crystal, symmetry, functional, volume [Å³ per atom]
MoSeTe, P6_3mc, DFT (LDA), 21
Na2H6SnO6, R-3, vdW-DF-C09, 9